Calculated properties

formula & symmetry & system & theory & remark & quadrupole coupling eQVzz/h of ²⁷Al [MHz] & net spin on the atom (in its Voronoi cell) [electrons] \\
\hline
AlN & - & C_N-C_N pair, charge +1, spin 1/2, about Cs symmetry, nucleus: Al with 3 N at 1.86 to 1.91 Å and 1 C at 2.16 Å, 2.16 Å from the atom with the most spin, mean of 2 alike & DD-PBE0 on HSE06 geometries & this charge is never the stable one & 8.18 & 0.056 \\
α-Al2O3 & R-3c & La on Al's site next to a vacancy of O, charge +1, spin 1/2, about C1 symmetry, nucleus: Al with 5 O at 1.81 to 1.96 Å, with the most spin & r2SCAN on HSE06 geometries & - & 2.64 & 0.257 \\